Computed values

[r2SCAN+rVV10] MnBr3 (P-1): magnetic moment per atom = 0.0 μB per atom
[r2SCAN] CoTiP (Pnma): magnetic moment per atom = 0.0 μB per atom
[r2SCAN+rVV10] Na3PO4 (Pnma): magnetic moment per atom = 0.0 μB per atom
[HSE06] AlNaK4S4 (I222): magnetic moment per atom = 0.0 μB per atom
[r2SCAN+U] LiCo3O4 (C2/m): magnetic moment per atom = 0.0 μB per atom
[r2SCAN+D4] LuLiCl4 (I41/a): magnetic moment per atom = 0.0 μB per atom
[r2SCAN] Mn3Sb2 (P42/nmc): magnetic moment per atom = 0.0 μB per atom
[r2SCAN] TiRbF5 (C2/m): magnetic moment per atom = 0.0 μB per atom